rev-vdW-DF2 gives the band of the O-H stretch of weakly hydrogen-bonded OH bonded to Hf and Si (one mode per cell) at the reacting site after the step B-O-H* + HfCl4 → B-O-HfCl3* + HCl (earlier: BCl3 binds at O-H and loses Cl as HCl, then H2O replaces the grafted group's Cl with OH, releasing HCl (twice)) on α-cristobalite SiO2(101) with 4.9 single silanols per nm² (1.6 nm² cell) (remark: the product may have lower forms) a mean internuclear distance r of the bonds taking part in the stretch of 0.985 Å.

r2SCAN+rVV10 gives the band of the C-O stretch of CO bonded to Ru (the lower in wavenumber of 2 such; one mode per cell) at the reacting site after the step Ru(chd)(CO)3 → Ru(chd)(CO)2* + CO (chd = 1,3-cyclohexadiene) on hydroxylated α-Al2O3(0001) slab bearing 15.3 bridging OH per square nanometer of surface (1.4 nm² cell) (remark: the product may have lower forms) a mean internuclear distance r of the bonds taking part in the stretch of 1.159 Å and an interatomic force constant along the bond axis, from the Cartesian Hessian of 93.8 eV/Å².

rev-vdW-DF2 gives the band of the C-C stretch of CH3 bonded to C (mixed with the symmetric N-C stretch of CH2 bonded to C and N; the 2nd highest in wavenumber of 3 such; one mode per cell) at the reacting site after the step Si-H* + Hf(NEt2)4 → Si-Hf(NEt2)3* + HNEt2 on Si(100)-(2×1)-H phase with all dimers doubly occupied as H–Si–Si–H (1.2 nm² cell) (remark: the product may have lower forms) a mean internuclear distance r of the bonds taking part in the stretch of 1.530 Å.

rev-vdW-DF2 gives the band of the antisymmetric Si-N stretch of NH bonded to two Si (mixed with the bend of NH bonded to two Si; Si-F stretch of F bonded to Si; 9 modes per cell) on β-Si3N4(0001) with 6.0 F and 6.0 NH per nm² (1.5 nm² cell) a mean internuclear distance r of the bonds taking part in the stretch of 1.703 Å.